Simulation summary

1. ordered Mg0.5Zn0.25Cd0.25Te (Pm): r2SCAN (remark: doubtful: it includes the strain energy of another functional's geometry) MgCdTe2–MgZnTe2 mixing energy (R3m endmembers as reference) 2.306 meV per atom